Calculated properties

According to GGA-PBEsol, Mo10CuRhAl4 in I-42m has a computed band gap of 0.00 eV.
At the GGA-PBEsol level, Sc3PdNi2 in P4/mmm shows a bulk modulus of 121 GPa.